DFT results

With LAK on r²SCAN geometries, we obtain for MgZnO2 (Pmc21) with Si on 12.5% of the Mg sites (2.6×10²¹ cm⁻³) (ordered alloy, periodic array of neutral dopants, at the undoped r2SCAN lattice, no spin-orbit coupling) (remark: the same calculation in HSE06 missed its lab check) a conductivity effective mass along a for the undoped host with rigid bands filled to the same electron concentration of 0.721 m₀, a m*_opt along b (rigid-band model of the undoped host at the same electron density) of 0.814 m₀ and a m_opt,∥c (undoped host, RBA, matched electron concentration) of 0.701 m₀. With HSE06 on r²SCAN geometries, we obtain for MgZnO2 (Pmc21) with 12.5% of the Mg sites occupied by In (2.6×10²¹ cm⁻³) (ordered alloy, periodic array of neutral dopants, at the undoped r2SCAN lattice, no spin-orbit coupling) (remark: this method missed its lab check) a conductivity effective mass along a for the undoped host with rigid bands filled to the same electron concentration of 0.567 m₀, a m*_opt along b (rigid-band model of the undoped host at the same electron density) of 0.584 m₀ and a m_opt,∥c (undoped host, RBA, matched electron concentration) of 0.574 m₀.